- clean amorphous Al2O3 surface, surface O atom (bonded to H and 2 Al; level with the adsorbate-free surface's top heavy atom) beside reacted HBr (split into Br (on Al) and H (on O)), θ = 0.90 nm⁻²: r2SCAN ΔSCF on r2SCAN+rVV10 geometries (remark: its lab check passed, but had no case like this; one small patch, and a learned potential made the glass; other products may be lower) BE(O 1s) relative to E_vac of the surface prior to adsorption (single-line experimental calibration) 539.00 eV, oxygen 1s core-electron binding energy shift (ΔCEBE) from the same level in the substrate 2.13 eV, initial-state contribution to the O 1s core-level shift relative to the substrate peak 1.27 eV, final-state relaxation term in BE(O 1s) − BE(substrate O 1s) 0.86 eV
- hydroxylated m-HfO2(-111) with 2.3 terminal OH, 2.3 bridging OH and 2.3 H2O per nm², O atom (bonded to C, and to Hf of the surface) of intact adsorbed Mo(CO)6, θ = 0.76 nm⁻²: PBEsol ΔSCF on r2SCAN+rVV10 geometries (remark: its lab check passed, but had no case like this) BE(O 1s) relative to E_vac of the surface prior to adsorption (single-line experimental calibration) 539.24 eV, oxygen 1s core-electron binding energy shift (ΔCEBE) from the same level in the substrate 4.35 eV